Calculated properties

At the r2SCAN+U level, NaFe2F6 (No. 1) shows a volume of 13 Å³ per atom. At the r2SCAN+U level, CaCo3O6 (No. 174) shows a volume of 9 Å³ per atom.